Computed values

CH3C(CH3)NH adsorbed on Si-terminated TaSi2(10-12); optB88-vdW//rev-vdW-DF2 (remark: the same calculation in rev-vdW-DF2 missed its lab check); adsorption energy (negative if bound) -1.79 eV; formation energy (against CH4(g), NH3(g) and H2(g)) 1.30 eV
amorphous SiO₂ surface carrying 4.1 × 10¹⁴ OH/cm², band of the Si-O stretch of OH bonded to Si (mixed with the motion of the slab's own bonds; bend of OH bonded to Si; the lower in wavenumber of 2 such; 3 modes per cell) at the reacting site after the step O-H* + HfCl4 → O-HfCl3* + HCl, supercell cross-section 1.5 nm²; r2SCAN+rVV10 (remark: such values missed their lab check in r2SCAN+rVV10; one small patch, and a learned potential made the glass; the product may have lower forms); harmonic wavenumber of the band's lowest mode 967 cm-1; harmonic wavenumber of the band's highest mode 1000 cm-1; harmonic wavenumber (as seen by a field normal to the surface) 987 cm-1; harmonic wavenumber (as seen by a field parallel to the surface) 971 cm-1
amorphous Ga2O3, random atom, defect-free; r2SCAN ΔSCF (remark: not checked against measurements; a learned potential made the glass); core-level Ga 2p binding-energy shift (relative to its element's mean in the defect-free film, mean over 8 sites) 0.06 eV; core-level Ga 2p binding-energy shift (relative to its element's mean in the defect-free film, lowest of 8 sites) -0.20 eV; core-level Ga 2p binding-energy shift (relative to its element's mean in the defect-free film, highest of 8 sites) 0.29 eV; scatter (1σ) of the core-level Ga 2p binding-energy shift (over 8 sites) 0.17 eV; core-level Ga 2p binding-energy shift (relative to its element's mean in the defect-free film, mean over the 4 sites where it's bonded to 4 O) 0.18 eV; core-level Ga 2p binding-energy shift (relative to its element's mean in the defect-free film, mean over the 3 sites where it's bonded to 5 O) -0.05 eV
gas-phase reaction InH2(OMe) → InH(OMe) + H; ωB97M(2)//PBE0-D3(BJ) (remark: not checked against measurements); bond dissociation enthalpy at 298 K 293.2 kJ/mol
the gas-phase dissociative electron attachment e⁻ + SiMeI3 → SiI3⁻ + CH3; ωB97M-V//ωB97X-D3(BJ) (remark: not checked against measurements); thermochemical threshold energy at 0 K 0.35 eV
MgO (Fm-3m), B on Mg's site next to a vacancy of Mg, in its lowest form at each charge; DD-r2SCAN (remark: the supercell may bias an open shell's anisotropy; not checked against measurements); slope of the formation energy with tensile biaxial strain in the (001) plane (charge 0, minimum over orientations) -33 meV/%; slope of the formation energy with tensile biaxial strain in the (001) plane (charge 0, maximum over orientations) 3 meV/%; slope of the formation energy with tensile strain under uniaxial stress along [110] (charge 0, minimum over orientations) -43 meV/%; slope of the formation energy with tensile strain under uniaxial stress along [110] (charge 0, maximum over orientations) 40 meV/%
am-InGaZnO₄, Ga atom (bonded to 5 O at 1.93 to 1.97 Å), no defects, quench #4; r2SCAN with semicore states (remark: such values missed their lab check; a learned potential made the glass); quadrupole coupling C_Q of ⁷¹Ga 18.7 MHz
COH adsorbed on Co(0001); r2SCAN+rVV10//rev-vdW-DF2 (remark: the same calculation in rev-vdW-DF2 missed its lab check); formation energy (against CH4(g), H2O(g) and H2(g)) 1.80 eV
non-crystalline HfO₂ with 6.7 surface OH groups per square nanometer, reaction O-H* + Hf(MeCp)2Me(OMe) → O-Hf(MeCp)2(OMe)* + CH4 (Hf(MeCp)2Me(OMe) = methoxo(methyl)bis(methylcyclopentadienyl)hafnium) at a full inhibitor layer of bis(dimethylamino)dimethylsilane (bound by SiMe2(NMe2)2 + H* → SiC4H12N* + C2H7N; 1.7 per nm²), less one molecule per cell,, simulation cell cross-section 1.19 nm²; r2SCAN+rVV10 (remark: a spectator ligand has slipped on or left its metal; one patch of a glass that a learned potential made); reacting H-C distance at the transition state 1.44 Å; reacting Hf-O distance at the transition state 2.14 Å; reacting O-H distance at the transition state 1.18 Å; reacting Hf-C distance at the transition state 2.61 Å
CH₂C(CH)O/Ni(111) adsorption system; r2SCAN+rVV10//rev-vdW-DF2 (remark: the same calculation in rev-vdW-DF2 missed its lab check); formation energy (against CH4(g), H2O(g) and H2(g)) 3.85 eV
wurtzite BeO (P6₃mc, No. 186), Li(Be), dopant-favourable growth limit, (Δμ_Li, Δμ_Be) = (-2.45, -4.85) eV with respect to the elements; r2SCAN with HSE06 band edges (remark: not checked against measurements); formation energy with Fermi level at valence band top (charge -1) 3.54 eV; formation energy with Fermi level in mid gap -1.24 eV
ZnO in the flat-layer P6_3/mmc-type hexagonal structure (planarity imposed), with Na on 4.17% and Sc on 4.17% of cation sites, fully relaxed, single Zn₄₄Na₂Sc₂O₄₈ SQS; r2SCAN+rVV10; effective coordination number of O 4.4; mean bond length of O 2.032 Å
amorphous Al2O3 with 7.2 OH per nm², reaction O-H* + HfCl4 → O-HfCl3* + HCl, 1.11 nm² cell; ωB97M-V//r2SCAN+rVV10 (remark: r2SCAN+rVV10 missed its lab check on barriers; one patch of a glass that a learned potential made; other bonds change too; the saddle may be that of another motion; the slab has a lower form); transition-state energy (relative to the separated reactants) -1.92 eV
gas-phase reaction Ti(NMe2)4 + NH3 → Ti(NH2)(NMe2)3 + HNMe2; PBE0-D3(BJ) (remark: not checked against measurements; the barrier from the reactants' complex may be much higher); activation enthalpy at 298 K (one step, from separated reactants) 46.2 kJ/mol; activation entropy at 298 K and 1 bar (one step, from separated reactants) -158 J/(mol K)
polar Pca2₁ ZrO₂ with cation-site fractions of 6.25% La and 6.25% Nb, fully relaxed, single Zr₂₈La₂Nb₂O₆₄ SQS; LDA (remark: not checked against measurements); Hill bulk modulus 214 GPa; Hill shear modulus 101 GPa
SiHCl₂* → SiCl₂* + H* on Rh(211); rev-vdW-DF2 (remark: not checked against measurements); reaction energy (each species adsorbed separately) -0.96 eV
gaseous Co(NH2)(CO)2; ωB97X-D3(BJ) (remark: a ground state's spin is unsure); dipole moment 0.74 D
rutile TiO₂, Cu(Ti), charge 0, spin 3/2, about C1 symmetry, nucleus: Ti with 6 O at 1.81 to 2.14 Å, 3.06 Å from the atom with the most spin; HSE06 (remark: hardly checked against measurements for such a metal; a lower, rearranged state exists); principal ⁴⁷Ti hyperfine value (smallest in size) 1.06 MHz; principal ⁴⁷Ti hyperfine value (middle in size) 1.32 MHz; principal ⁴⁷Ti hyperfine value (largest in size) 1.49 MHz; core-polarization part of the isotropic ⁴⁷Ti hyperfine coupling -0.31 MHz
B2 LuHg, geometry optimized at the r²SCAN level; PBEsol; product ρλ of resistivity and mean free path (constant mean free path) 12.0 ×10⁻¹⁶ Ω m²
ZrO₂:Ca (Pca2₁, 6.25% cation-site substitution, 3.12% of O sites vacant for charge balance), fully relaxed, single Zr₃₀Ca₂O₆₂ SQS; r2SCAN (remark: the polar phase is strongly distorted); mean static permittivity (at fixed strain) 33.2; static permittivity along the long axis a (at fixed strain) 23.5; static permittivity along b (at fixed strain) 31.6; static permittivity along the polar axis c (at fixed strain) 44.5
rutile SnO2 (P42/mnm), H on O's site, charge +1; r2SCAN (remark: rough, as a distortion around the defect is nearly unstable); stretching force constant between H and Sn (the 2 nearest Sn) -0.7 eV/Å²; stretching force constant between H and Sn (the 3rd nearest Sn) -0.9 eV/Å²; stretching force constant between H and O (the nearest O) 2.4 eV/Å²
wurtzite AlN:La with 25% cation substitution and La columns running along the c axis, σ = 0, Al₃₆La₁₂N₄₈ supercell; LDA (remark: the same calculation in r2SCAN+rVV10 missed its lab check); electromechanical coupling kt² 2.2 %
polar o-phase (Pca21) ZrO₂ (100) film with 6 layers of metal ions and vacuum on both sides, polar c axis, coverage of 1 NH₃ per 26 Å² on each face; r2SCAN+rVV10 (remark: not checked against measurements); effective coordination number in cation layer 1 (counted from the surface, mean of both faces) 6.1; effective coordination number in cation layer 2 (counted from the surface, mean of both faces) 6.6; effective coordination number in cation layer 3 (counted from the surface, mean of both faces) 6.7
gas-phase reaction Ti(NMe2)4 + SiH4 → TiH(NMe2)3 + SiH3(NMe2); ωB97M(2)//PBE0-D3(BJ) (remark: not checked against measurements); reaction enthalpy at 298 K 55.3 kJ/mol
α-AlF3(01-12) at its fivefold site, reaction Al* + 3 F* + 2 THF(g) → Al vacancy + AlF3(THF)2(g) at a top Al atom (originally bonded to 5 F), 1.92 nm² cell; ωB97M-V//r2SCAN+rVV10 (remark: not checked against measurements); overall reaction energy per atom removed 2.92 eV
amorphous sp² network of BN, reaction B-N + NH3 → B-NH2 + H-N of one molecule with one B-N bond, attack on B bonded to 3 N, cleaving one typical 1.47 Å bond to N that links 3 B, at 110° and 122° to that bond; r2SCAN on r2SCAN+rVV10 geometries (remark: barely checked against measurements; the glass is a bond-switching model; probably about 0.2 eV too low, to judge by coupled cluster on molecules; the attacked bond doesn't fully break); transition-state energy (relative to the free gas and the empty glass) 1.69 eV
clean Ru(0001) surface, reaction [CH3S]* + Ru(tmm)(CO)3 → [CH3S]Ru(tmm)(CO)2* + CO (Ru(tmm)(CO)3 = tricarbonyl(trimethylenemethane)ruthenium) at a full inhibitor layer of methanethiol (bound by MeSH → CH3S* + ½ H2; 6.3 per nm²), less one molecule per cell,, simulation cell cross-section 1.57 nm²; rev-vdW-DF2//r2SCAN+rVV10 (remark: not checked against measurements; a spectator ligand has slipped on or left its metal); reaction energy (from the separated reactants to the adsorbed products) -0.29 eV
reactant complex of the gas-phase oxidative addition Ir(acac) + NH3 → IrH(acac)(NH2), singlet; acac: acetylacetonate; r2SCAN-D4//ωB97X-D3(BJ) (remark: not checked against measurements); enthalpy at 298 K relative to the separated reactants -169.6 kJ/mol
wurtzite GaN with Zn on 4.17% of the cation sites and Si on 4.17% of the cation sites, stress-free, one quasi-random Ga44Zn2Si2N48 cell, uniform polarization reversal through the layered hexagonal structure; r2SCAN+rVV10 (remark: this method missed its lab check; real films switch at far lower fields); intrinsic coercive field from the path's steepest slope (forward) 41.6 MV/cm; intrinsic coercive field from the path's steepest slope (backward) 42.1 MV/cm
HfO₂ in the centrosymmetric orthorhombic Pbcn structure with yttrium substituting for 3.12% of the cations and fluorine for 1.56% of the anions, fully relaxed, single Hf₃₁YO₆₃F SQS; r2SCAN+rVV10; effective coordination number of F 2.9; mean bond length of F 2.198 Å
Me2NNH2 adsorbed on bare Cu(111), coverage 1.14 per nm², intact; rev-vdW-DF2; shortest bond from adsorbate N to surface Cu 2.16 Å
BCl₃ on freestanding 1L-WS₂, associative (non-dissociative) adsorption at 0.72 nm⁻²; r2SCAN+rVV10; shortest nonbonded distance from adsorbate Cl to surface S 3.75 Å; largest change in B-Cl bond length on adsorption 0.001 Å